Computed values

When the (110) surface of CsCl-type RuSi [Pm-3m] (8.2 Å film) is calculated with optB88-vdW, the work function Φ is 5.26 eV. When YPtGa(10-10) surface [P-62m, hexagonal] (slab thickness = 6.3 Å) is calculated with DFT (r2SCAN), the work function Φ is 3.07 eV. When YNi2B2C(100) surface [I4/mmm, tetragonal] (slab thickness = 7.1 Å) is calculated with DFT-LDA, the work function Φ is 4.35 eV. When bcc Mo(001) surface (slab thickness = 7.8 Å) is calculated with DFT (PBEsol), the work function Φ is 4.07 eV. In experiments on it, the work function is 4.53 eV (bcc, single crystal, (001) face). When a free-standing 2D crystal of SnCuO2 [P4mm, tetragonal] (N = 3 layers) is calculated with rVV10 (remark: doubtful), the work function Φ is 5.13 eV. We ran DFT-LDA on C54-TiSi2(001) surface (slab thickness = 4.3 Å) and found that its work function Φ is 4.20 eV. In experiments on TiSi2 (Fddd), the work function is 3.95 eV. When B11 TiCu(001) surface (slab thickness = 11.7 Å) is calculated with DFT (PBEsol), the work function Φ is 4.26 eV. When a free-standing 2D crystal of TiSSe [P3m1, trigonal] (N = 2 layers) is calculated with PBE+D3(BJ), the work function Φ is 5.54 eV. We ran DFT-LDA on CoNiSi2(100) surface [Pmn21, orthorhombic] (slab thickness = 6.3 Å) and found that its work function Φ is 4.80 eV. When the (100) surface of HfZrN2 [Pmmn] (4.7 Å film) is calculated with DFT (PBE), the work function Φ is 3.60 eV. We ran DFT-LDA on a sheet of FeI2 [P-3m1] (1 layer) and found that its work function Φ is 5.12 eV. When CrMn2Se3(100) surface [Immm, orthorhombic] (slab thickness = 7.4 Å) is calculated with DFT (PBEsol), the work function Φ is 4.22 eV. When C40 NbSi2(0001) surface (slab thickness = 4.4 Å) is calculated with DFT-LDA, the work function Φ is 4.57 eV. As measured, NbSi2 (P6222) has a work function of 4.2 eV. We ran DFT (r2SCAN) on the (001) surface of Pt [Fm-3m] (21.8 Å film) and found that its work function Φ is 5.72 eV. Experimentally, Pt (Fm-3m) has a work function of 5.32 eV (effective work function). When La2CCl(11-20) surface [R-3m, rhombohedral] (slab thickness = 3.8 Å) is calculated with DFT (PBEsol), the work function Φ is 2.45 eV. When B2 LaHg(110) surface (slab thickness = 11.1 Å) is calculated with DFT (PBE), the work function Φ is 2.97 eV.